Computed values

Crystal & Functional & O–C distance in the transition state, breaking bond [Å] & Transition-state imaginary-mode wavenumber with immobile slab atoms, sign dropped [cm-1] & net Bader charge of the adsorbate at the transition state [e] & Zero-point energy correction to the forward activation energy [eV] \\
\hline
O abstraction from adsorbed cyclo[CH(O)CHCHCHCH] by the Mo(111) surface to form Cp(ads) and O(ads) & rev-vdW-DF2 & 1.74 & 372 & -1.64 & -0.05 \\
CO$_{2}$* → CO* + O* on Ir(111) & rev-vdW-DF2 & 1.76 & 382 & -0.71 & -0.06 \\